Calculated properties

We ran LAK on r2SCAN geometries on a Zn atom (bonded to 4 O at 1.91 to 2.10 Å) in non-crystalline In–Ga–Zn oxide with [In]:[Ga]:[Zn] = 4:2:3 (no defects, quench #3) (remark: such values missed their lab check; a learned potential made the glass) and found that its quadrupole coupling C_Q of ⁶⁷Zn is -25.3 MHz.
We ran DFT-r2SCAN on a Zn atom (bonded to 4 O; to 5 O without the defect; 2.54 Å from the defect) at an O vacancy (charge +2; the missing O was bonded to 4 Zn; nearest metals Zn at 2.0 Å, Zn at 2.4 Å, Zn at 2.4 Å, Zn at 2.5 Å and Zn at 3.2 Å) in amorphous InZnO_x (In/Zn = 1/5) (remark: such values missed their lab check; a learned potential made the glass; includes a lasting rearrangement of the glass) and found that its quadrupole coupling C_Q of ⁶⁷Zn is -12.2 MHz and its field-gradient asymmetry η is 0.62.
When a Zn atom (bonded to 4 O at 1.87 to 2.03 Å) in non-crystalline In–Ga–Zn oxide with [In]:[Ga]:[Zn] = 2:2:1 (no defects, quench #1) is calculated with r2SCAN with semicore states (remark: such values missed their lab check; a learned potential made the glass), the quadrupole coupling C_Q of ⁶⁷Zn is -29.9 MHz.
We ran DFT-r2SCAN on a Zn atom (bonded to 4 O; 3.94 Å from the defect) at an O vacancy (charge 0; the missing O was bonded to 2 Ga and 1 Zn; nearest metals Zn at 1.6 Å, Ga at 1.8 Å, Ga at 1.8 Å, Zn at 3.2 Å and In at 3.4 Å) in amorphous InGaZnO4 cooled from the melt at 270 K/ps (remark: such values missed their lab check; a learned potential made the glass) and found that its quadrupole coupling C_Q of ⁶⁷Zn is -18.9 MHz and its field-gradient asymmetry η is 0.74.
When a Zn atom (bonded to 4 O; 3.49 Å from the defect) at an O vacancy holding two H (charge +2; as one H on metal and a hydroxyl; the missing O was bonded to 2 In and 2 Zn; nearest metals In at 2.0 Å, Zn at 2.5 Å, In at 2.8 Å, Zn at 3.1 Å and Zn at 3.5 Å) in non-crystalline In–Ga–Zn oxide with [In]:[Ga]:[Zn] = 1:1:2 is calculated with DFT-r2SCAN (remark: such values missed their lab check; a learned potential made the glass), the quadrupole coupling C_Q of ⁶⁷Zn is 29.8 MHz and the field-gradient asymmetry η is 0.55.
When a Zn atom (bonded to 4 O at 1.89 to 2.17 Å) in non-crystalline In–Ga–Zn oxide with [In]:[Ga]:[Zn] = 3:1:2 (no defects, quench #7) is calculated with r2SCAN with semicore states (remark: such values missed their lab check; a learned potential made the glass), the quadrupole coupling C_Q of ⁶⁷Zn is -25.9 MHz.
We ran LAK on r2SCAN geometries on a Zn atom (bonded to 4 O; 3.41 Å from the defect) at an O vacancy holding two H (charge 0; as two H on metals; the missing O was bonded to 3 In and 1 Ga; nearest metals Ga at 1.9 Å, In at 2.3 Å, In at 2.6 Å, In at 2.6 Å and Ga at 3.3 Å) in non-crystalline In–Ga–Zn oxide with [In]:[Ga]:[Zn] = 2:1:2 (remark: such values missed their lab check; a learned potential made the glass) and found that its quadrupole coupling C_Q of ⁶⁷Zn is 22.3 MHz.
We ran DFT-r2SCAN on a Zn atom (bonded to 5 O; 2.70 Å from the defect) at interstitial H (charge +1; as a hydroxyl; nearest metals Zn at 2.5 Å, Zn at 2.5 Å, Zn at 2.6 Å, Zn at 2.6 Å and Zn at 2.6 Å) in amorphous InZnO_x (In/Zn = 1/3) (remark: such values missed their lab check; a learned potential made the glass; includes a lasting rearrangement of the glass) and found that its quadrupole coupling C_Q of ⁶⁷Zn is -16.4 MHz and its field-gradient asymmetry η is 0.41.
We ran HSE06 on r2SCAN geometries on a Zn atom (bonded to 4 O; to 5 O without the defect; 2.38 Å from the defect) at an O vacancy holding two H (charge +2; as one H on metal and a hydroxyl; the missing O was bonded to 1 Ga and 3 Zn; nearest metals Ga at 1.7 Å, Zn at 2.0 Å, Zn at 2.1 Å, Zn at 2.4 Å and Ga at 3.3 Å) in non-crystalline In–Ga–Zn oxide with [In]:[Ga]:[Zn] = 1:3:6 (remark: such values missed their lab check; a learned potential made the glass; includes a lasting rearrangement of the glass) and found that its quadrupole coupling C_Q of ⁶⁷Zn is -15.7 MHz.
We ran DFT-r2SCAN on a Zn atom (bonded to 4 O; 2.39 Å from the defect) at an O vacancy holding one H (charge +1; as H on metal; the missing O was bonded to 3 Ga; nearest metals Ga at 1.9 Å, Ga at 2.3 Å, Ga at 2.3 Å, Zn at 2.5 Å and Ga at 3.4 Å) in amorphous In-Ga-Zn oxide (In:Ga:Zn = 1:2:1) (remark: such values missed their lab check; a learned potential made the glass) and found that its quadrupole coupling C_Q of ⁶⁷Zn is 37.7 MHz and its field-gradient asymmetry η is 0.21.
We ran HSE06 on r2SCAN geometries on a Zn atom (bonded to 4 O; 3.34 Å from the defect) at interstitial H (charge -1; as a hydroxyl; nearest metals Ga at 2.3 Å, Zn at 2.4 Å, Ga at 2.7 Å, Ga at 2.8 Å and Zn at 2.9 Å) in amorphous GaZnO_x (Ga/Zn = 1/2) (remark: such values missed their lab check; a learned potential made the glass; metals trap two of the electrons, and in HSE06 such forms are almost never as stable as charge +1) and found that its quadrupole coupling C_Q of ⁶⁷Zn is -36.5 MHz.
When a Zn atom (bonded to 4 O; 3.47 Å from the defect) at an O vacancy holding one H (charge +1; as H on metal; the missing O was bonded to 2 In and 1 Zn; nearest metals Zn at 1.8 Å, In at 2.0 Å, In at 2.3 Å, In at 3.3 Å and Zn at 3.5 Å) in non-crystalline In–Ga–Zn oxide with [In]:[Ga]:[Zn] = 2:1:3 is calculated with LAK on r2SCAN geometries (remark: such values missed their lab check; a learned potential made the glass), the quadrupole coupling C_Q of ⁶⁷Zn is -15.5 MHz.
We ran LAK on r2SCAN geometries on a Zn atom (bonded to 4 O; 3.12 Å from the defect) at interstitial H (charge -1; as a hydroxyl; nearest metals Zn at 2.5 Å, Zn at 2.5 Å, Zn at 2.5 Å, Zn at 2.6 Å and Zn at 3.1 Å) in non-crystalline In–Ga–Zn oxide with [In]:[Ga]:[Zn] = 1:1:4 (remark: such values missed their lab check; a learned potential made the glass; metals trap two of the electrons, and in HSE06 such forms are almost never as stable as charge +1) and found that its quadrupole coupling C_Q of ⁶⁷Zn is 19.5 MHz.
When a Zn atom (bonded to 4 O; 2.42 Å from the defect) at an O vacancy holding one H (charge +1; as H on metal; the missing O was bonded to 1 In and 3 Zn; nearest metals Zn at 1.7 Å, In at 2.2 Å, Zn at 2.4 Å, Zn at 2.5 Å and In at 3.3 Å) in amorphous InZnO_x (In/Zn = 1/1) is calculated with DFT-r2SCAN (remark: such values missed their lab check; a learned potential made the glass), the quadrupole coupling C_Q of ⁶⁷Zn is -15.7 MHz and the field-gradient asymmetry η is 0.81.
We ran DFT-r2SCAN on a Zn atom (bonded to 4 O; 3.92 Å from the defect) at interstitial H (charge -1; as H on metal; nearest metals Ga at 1.6 Å, In at 2.1 Å, Ga at 2.9 Å, Ga at 3.3 Å and Ga at 3.7 Å) in non-crystalline In–Ga–Zn oxide with [In]:[Ga]:[Zn] = 2:1:1 (remark: such values missed their lab check; a learned potential made the glass; usually not the lowest form at this charge; includes a lasting rearrangement of the glass) and found that its quadrupole coupling C_Q of ⁶⁷Zn is 20.3 MHz and its field-gradient asymmetry η is 0.47.
We ran HSE06 on r2SCAN geometries on a Zn atom (bonded to 4 O; 3.73 Å from the defect) at interstitial H (charge -1; as a hydroxyl; nearest metals Ga at 2.3 Å, Ga at 2.4 Å, Ga at 2.5 Å, In at 2.5 Å and In at 2.8 Å) in non-crystalline In–Ga–Zn oxide with [In]:[Ga]:[Zn] = 2:3:1 (remark: such values missed their lab check; a learned potential made the glass; it may ionize in a larger cell; metals trap two of the electrons, and in HSE06 such forms are almost never as stable as charge +1) and found that its quadrupole coupling C_Q of ⁶⁷Zn is -24.7 MHz.
We ran LAK on r2SCAN geometries on a Zn atom (bonded to 4 O; 2.78 Å from the defect) at an O vacancy (charge +2; the missing O was bonded to 1 In, 1 Ga and 2 Zn; nearest metals Zn at 2.0 Å, Ga at 2.1 Å, In at 2.3 Å, Zn at 2.8 Å and Zn at 3.0 Å) in amorphous In-Ga-Zn oxide (In:Ga:Zn = 5:1:6) (remark: such values missed their lab check; a learned potential made the glass) and found that its quadrupole coupling C_Q of ⁶⁷Zn is 22.8 MHz.